Formula, Space group, experiment, Method, Remark, Result
scheelite-type lead tungstate, I4₁/a, "formation enthalpy -1121.3 kJ/mol (tetragonal, 298 K)", GGA-PBEsol, -, energy of formation -1.9 eV per atom
Ni₂PdSn intermetallic, Fm3̄m, -, r²SCAN, -, volume 14 Å³ per atom
Ni₃Fe intermetallic, P2/m, -, PET-OMat-S (machine-learned potential), -, energy of formation 0.0 eV per atom
MoReS₄ (molybdenum rhenium sulfide), P6̄m2, -, PBE+D3(BJ), -, volume 17 Å³ per atom
LiNbO3-type magnesium metasilicate, -, -, GGA-PBEsol, doubtful, elastic constant C13 115.3 GPa
HgMg₂Se₂S, Cmc2₁, -, r²SCAN, -, mean electron mass 0.22 electron masses
cubic double perovskite Sr₂MgTeO₆, -, -, HSE06@PBE, -, calculated smallest direct gap 3.926 eV
In₂GaAlP₄ (indium gallium aluminum phosphide), Pmm2, -, PET-OMAD-S (machine-learned potential), -, energy of formation -0.3 eV per atom